Simulation summary

tetragonal Ru2IrNi2Al5 (space group P4mm) was studied in GGA-PBEsol (remark: without LO-TO splitting), where its maximum zone-center phonon frequency (no LO-TO splitting) equals 414 cm-1.